Computed values

crystal & space group & case & theory & remark & result \\
\hline
Pt₅SnP & P4/mmm & - & LDA & - & heat of formation -0.4 eV/atom \\
ordered CaS₀.₂Se₀.₈ & Immm & - & PET-OMAD-S (machine-learned potential) & - & average volume per atom 25 Å^3/atom \\
KB3S5 & P1 & - & r2SCAN & - & heat of formation -0.8 eV/atom \\
KMg₄Sb₃ & P4/mmm & under 2 GPa pressure & PBEsol & - & wavenumber of the lowest-lying optical phonon at the Brillouin zone centre (negative if imaginary) 58.72 cm⁻¹ \\
BaSrTlTaO₆ & F4̄3m & - & MACE-MPA-0+D3(BJ) (machine-learned potential) & - & average volume per atom 15 Å^3/atom \\
YZrCu₂Ga₂ & P6̄m2 & - & PET-MAD-S 1.6 (machine-learned potential) & without LO-TO splitting & ω_max(Γ) 227 cm⁻¹ \\
LaAu4Pd & F-43m & - & revTPSS & - & average volume per atom 19 Å^3/atom \\
CuSi & Immm & - & r2SCAN & without LO-TO splitting & ω_max(Γ) 417 cm⁻¹ \\
orpiment (arsenious sulfide) & - & - & LDA & doubtful: it relaxed to a cell whose proportions differ from the given one's by over 8%; without LO-TO splitting & ω_max(Γ) 383 cm⁻¹ \\
Ta₄Nb₂MoW₅ & I4mm & - & r2SCAN+SOC & doubtful: it includes the strain energy of another functional's geometry & mixing enthalpy with respect to P4/mmm Ta₂NbMo₃ and P4/mmm Ta₂NbW₃ 0.038 meV/atom \\
Mg₂Ga & P6₃/mmc & - & r2SCAN & - & ρ0λ along c 10.13 10⁻¹⁶ Ω m² \\
In₂Ga₂PAs₃ & R3m & under 1 GPa pressure & HSE06 & - & calculated band gap 0.7 eV \\